According to HSE06 ΔSCF on r2SCAN+rVV10 geometries, a surface Hf atom (bonded to 6 O, and to O of the adsorbate; 1.3 Å below the adsorbate-free surface's top heavy atom; one of 2 alike) beside intact adsorbed HCOOH on clean monoclinic HfO₂(-111) surface (areal coverage of 0.76 per square nanometer) (remark: its lab check passed, but had no case like this; at best metastable, as a reacted form is lower; less sure for a transition metal in a compound) has a ΔBE(Hf 4f7/2) vs. the substrate peak of 0.07 eV.

At the PBEsol ΔSCF on r2SCAN+rVV10 geometries level, a Hf atom (in C6H15HfO3; bonded to 3 O, and to 2 O of the surface) of the adsorbed product of the step O-H* + Hf(OEt)4 → O-Hf(OEt)3* + EtOH on (101) surface of α-cristobalite SiO₂ with a single-silanol density of 4.9 nm⁻² (areal coverage of 0.61 per square nanometer) (remark: not checked against measurements; the product may have lower forms; less sure for a transition metal in a compound) shows a core-level Hf 4f7/2 binding-energy shift (relative to Hf bonded to 4 O in gaseous Hf(OEt)4) of 0.34 eV.

According to PBEsol ΔSCF on r2SCAN+rVV10 geometries, a Hf atom (in Cl2Hf; bonded to 2 Cl, and to 3 N of the surface) of reacted HfCl4 (split into Cl2Hf (on N and Si) and 2 × Cl (on Si)) on adsorbate-free β-Si₃N₄(10-10) (areal coverage of 0.76 per square nanometer) (remark: not checked against measurements; other products may be lower; less sure, as electrons probably drifted into a level that the hole pulls down; less sure for a transition metal in a compound) has an E_B(Hf 4f7/2) − E_B(Hf 4f7/2 of Hf bonded to 4 Cl in gas-phase HfCl₄) of -1.38 eV.

At the HSE06 ΔSCF on r2SCAN+rVV10 geometries level, a Hf atom (in C13H17HfO; bonded to O and 10 C, and to Si of the surface) of the adsorbed product of the step Si-H* + Hf(MeCp)2Me(OMe) → Si-Hf(MeCp)2(OMe)* + CH4 on Si(100)-(2×1):H with H–Si–Si–H dimers (areal coverage of 0.85 per square nanometer) (remark: not checked against measurements; the product may have lower forms; less sure for a transition metal in a compound) shows a core-level Hf 4f7/2 binding-energy shift (relative to Hf bonded to O and 11 C in gaseous Hf(MeCp)2Me(OMe)) of -0.34 eV.